Computed values

In5AlAsNSb4 (Pm) was studied in PBE+D3, where its mixing enthalpy with respect to Pm In₅AlAs₂Sb₄ and Pm In₅AlN₂Sb₄ equals 17.34 meV atom⁻¹.